Simulation summary

* Hf3LiAl2 [P4/mmm]: PBEsol mean atomic volume 18.5 A^3/atom